crystal, system, method, remark, initial-state contribution to the Ga 1s binding energy shift from the average over Ga atoms in the defect-free film [eV], "Ga 1s binding energy shift in the initial-state approximation, relative to the same atom without the defect [eV]"
amorphous InGaZnO4, "Ga atom (bonded to 4 O; 3.70 Å from the defect) at interstitial H (charge -1; as H on metal; nearest metals In at 1.9 Å, In at 1.9 Å, Ga at 2.8 Å, Ga at 2.8 Å and Zn at 3.2 Å)", r2SCAN meta-GGA, "not checked against measurements; a learned potential made the glass; usually not the lowest form at this charge; includes a lasting rearrangement of the glass; without the cell's charged background, about 0.2 eV higher per unit of positive charge; with the core hole its sign may differ", -0.02, -0.10
In-Ga-O in the amorphous phase (In:Ga at. ratio 1:1), "Ga atom (bonded to 4 O; 3.57 Å from the defect) at an O vacancy (charge +2; the missing O was bonded to 2 In and 1 Ga; nearest metals Ga at 2.5 Å, In at 2.5 Å, In at 2.6 Å, Ga at 2.7 Å and In at 3.4 Å)", r2SCAN meta-GGA, "not checked against measurements; a learned potential made the glass; without the cell's charged background, about 0.2 eV higher per unit of positive charge; with the core hole its sign may differ", 0.44, 0.19